formula  system  theory  remark  areal density of contacts from the film's O to the electrode's Au [per nm²]  shortest length of contacts from the film's O to the electrode's Au [Å]  mean length of contacts from the film's O to the electrode's Au [Å]  areal density of contacts from the film's Zr to the electrode's Au [per nm²]  shortest length of contacts from the film's Zr to the electrode's Au [Å]  mean length of contacts from the film's Zr to the electrode's Au [Å]
tetragonal P4mm PbZr₀.₅Ti₀.₅O₃(001) ferroelectric capacitor with Au(001) electrodes under short-circuit boundary conditions  17 cation planes thick, ending in (Zr,Ti)O2, ordered alloy, fcc Au strained to fit the film, abrupt single-domain model, at the interface that the polarization points away from  r2SCAN+rVV10  not checked against measurements  12.6  2.24  2.24  12.6  3.19  3.19